Calculations on Mg4ZnO5 (R-3m, No. 166) (+1.6% biaxial strain in the (0001) plane) with rigid-ion Morse (force field) yield an E(ε) − E(0) of 5.116 meV/atom and an avg. in-plane stress (+ = tension) of 5.289 GPa.
Calculations on CaAgRhH6 (F-43m, No. 216) (+0.75% uniaxial strain along [001]) with DFT-LDA yield an E(ε) − E(0) of 0.122 meV/atom and a uniaxial tensile stress (negative in compression) of 0.586 GPa.
With PET-MAD-S 1.6 (machine-learned potential), we obtain for rhombohedral barium bismuthate (R-3, No. 148) (+2.25% biaxial strain in the (11-20) plane, other dimensions held) (remark: doubtful: the cells may differ in a second way, such as a distortion that only some of them made, so their differences needn't come from the stated change) an E(ε) − E(0) of 12.36 meV/atom.
With bond-order (force field), we obtain for sphalerite-type cadmium telluride (+1% biaxial strain in the (110) plane) an E(ε) − E(0) of 1.372 meV/atom and an avg. in-plane stress (+ = tension) of 0.642 GPa.
With rVV10, we obtain for SiSSe (Ima2, No. 46) (+2% biaxial strain in the (010) plane, other dimensions held) (remark: doubtful: it relaxed to a cell whose proportions differ from the given one's by over 8%) an E(ε) − E(0) of 3.979 meV/atom and an avg. in-plane stress (+ = tension) of 1.169 GPa.
With DFT-LDA, we obtain for zinc-blende mercury selenide (-1.5% uniaxial strain along [111]) an E(ε) − E(0) of 1.169 meV/atom and a uniaxial tensile stress (negative in compression) of -0.893 GPa.
With MS2, we obtain for MgZnO2 (P-4m2, No. 115) (-4.5% biaxial strain in the (001) plane, other dimensions held) an E(ε) − E(0) of 48.70 meV/atom and an avg. in-plane stress (+ = tension) of -15.45 GPa.
With r2SCAN+rVV10, we obtain for InSbGeTe4 (R3m, No. 160) (-1% biaxial strain in the (0001) plane) an E(ε) − E(0) of 1.563 meV/atom and an avg. in-plane stress (+ = tension) of -0.836 GPa.
With PET-OMAD-S+D3(BJ) (machine-learned potential), we obtain for MgHgS2 (R-3m, No. 166) (+1% biaxial strain in the (0001) plane, other dimensions held) an E(ε) − E(0) of 1.238 meV/atom and an avg. in-plane stress (+ = tension) of 0.843 GPa.
Calculations on Al2BAs3 (I-4m2, No. 119) (-0.75% biaxial strain in the (001) plane) with DFT (PBEsol) yield an E(ε) − E(0) of 1.010 meV/atom and an avg. in-plane stress (+ = tension) of -1.099 GPa.
With LDA+U, we obtain for ceria (CeO2) (Fm-3m) (-4.5% biaxial strain in the (110) plane) an E(ε) − E(0) of 60.85 meV/atom and an avg. in-plane stress (+ = tension) of -16.79 GPa.
With PET-OMAD-S+D3(BJ) (machine-learned potential), we obtain for β-PtO2 (Pnnm) (-4.5% uniaxial strain along [001]) an E(ε) − E(0) of 23.33 meV/atom and a uniaxial tensile stress (negative in compression) of -15.75 GPa.
With DFT-LDA, we obtain for rock-salt tin(II) telluride (Fm-3m, No. 225) (-0.75% uniaxial strain along [001]) an E(ε) − E(0) of 0.815 meV/atom and a uniaxial tensile stress (negative in compression) of -1.160 GPa.
With PET-OMAD-S (machine-learned potential), we obtain for Al4P3Sb (Amm2) (-3.6% uniaxial strain along [100]) an E(ε) − E(0) of 7.905 meV/atom and a uniaxial tensile stress (negative in compression) of -3.147 GPa.
With r2SCAN meta-GGA, we obtain for Ba2ZnF6 (P-3m1, No. 164) (+1.5% uniaxial strain along [0001]) an E(ε) − E(0) of 0.846 meV/atom and a uniaxial tensile stress (negative in compression) of 1.241 GPa.
Calculations on BaSrAsI (R3m, No. 160) (+0.8% biaxial strain in the (11-20) plane) with r2SCAN meta-GGA yield an E(ε) − E(0) of 0.826 meV/atom and an avg. in-plane stress (+ = tension) of 0.418 GPa.
With r2SCAN meta-GGA, we obtain for Fr6Se2IBr (P-6m2) (+2% biaxial strain in the (0001) plane, other dimensions held) an E(ε) − E(0) of 2.277 meV/atom and an avg. in-plane stress (+ = tension) of 0.285 GPa.
With PET-OMat-S (machine-learned potential), we obtain for Ag2ZnSnTe4 (I-4, No. 82) (+0.75% biaxial strain in the (001) plane) an E(ε) − E(0) of 0.491 meV/atom and an avg. in-plane stress (+ = tension) of 0.306 GPa.
With PET-OMat-S+D3(BJ) (machine-learned potential), we obtain for geikielite (magnesium titanate) (+3% biaxial strain in the (11-20) plane) an E(ε) − E(0) of 16.02 meV/atom and an avg. in-plane stress (+ = tension) of 7.964 GPa.
Calculations on SrMg2Bi2 (I4/mmm, No. 139) (+2% biaxial strain in the (001) plane) with HSE06 hybrid DFT yield an E(ε) − E(0) of 5.812 meV/atom and an avg. in-plane stress (+ = tension) of 1.443 GPa.
With PET-OMAD-S (machine-learned potential), we obtain for NiCu4 (I4/m, No. 87) (+1.2% biaxial strain in the (001) plane) an E(ε) − E(0) of 1.289 meV/atom and an avg. in-plane stress (+ = tension) of 1.477 GPa.
With r2SCAN meta-GGA, we obtain for chalcopyrite silver indium telluride (+2.25% uniaxial strain along [110], other dimensions held) an E(ε) − E(0) of 3.349 meV/atom and a uniaxial tensile stress (negative in compression) of 1.377 GPa.
With PET-MAD-S 1.6 (machine-learned potential), we obtain for RbLiZnS2 (C2/c) (+3% biaxial strain in the (100) plane) an E(ε) − E(0) of 6.861 meV/atom and an avg. in-plane stress (+ = tension) of 1.565 GPa.
With TPSS, we obtain for beta-cristobalite silica (I-42d, No. 122) (+1.5% shear strain between [110] and [001]) an E(ε) − E(0) of 0.298 meV/atom and a shear stress τ of 0.438 GPa.
Calculations on tantala (Ta2O5) (Cmmm, No. 65) (+4.5% shear strain between [001] and [100]) with r2SCAN meta-GGA yield an E(ε) − E(0) of 5.893 meV/atom and a shear stress τ of 3.046 GPa.
Calculations on Sc3Pd2Ni (P4/mmm, No. 123) (-2% uniaxial strain along [110]) with OFR2 (remark: doubtful) yield an E(ε) − E(0) of 2.286 meV/atom.
Calculations on vacancy-ordered double perovskite Rb2SnCl6 (Fm-3m) (+2% uniaxial strain along [001], other dimensions held) with MACE-MPA-0 (machine-learned potential) yield an E(ε) − E(0) of 0.508 meV/atom and a uniaxial tensile stress (negative in compression) of 0.262 GPa.
With r2SCAN+D3(BJ)+SOC, we obtain for CdZnSeTe (P3m1) (-1.5% biaxial strain in the (0001) plane) an E(ε) − E(0) of 3.627 meV/atom and an avg. in-plane stress (+ = tension) of -1.403 GPa.
Calculations on ScGaAlN3 (I4mm, No. 107) (+1.6% uniaxial strain along [001], other dimensions held) with r2SCAN meta-GGA yield an E(ε) − E(0) of 2.657 meV/atom and a uniaxial tensile stress (negative in compression) of 5.519 GPa.
Calculations on ScInAl2N4 (P-4m2, No. 115) (+0.8% biaxial strain in the (001) plane) with PET-OMat-S (machine-learned potential) yield an E(ε) − E(0) of 0.936 meV/atom and an avg. in-plane stress (+ = tension) of 1.482 GPa.
With PET-OMat-S (machine-learned potential), we obtain for Sr4SiGeO8 (F222, No. 22) (+1.5% shear strain between [100] and [001]) an E(ε) − E(0) of 0.343 meV/atom and a shear stress τ of 0.470 GPa.
With DFT (PBEsol), we obtain for K2HfTeO6 (Fm-3m, No. 225) (+2.4% uniaxial strain along [001]) an E(ε) − E(0) of 7.512 meV/atom and a uniaxial tensile stress (negative in compression) of 7.505 GPa.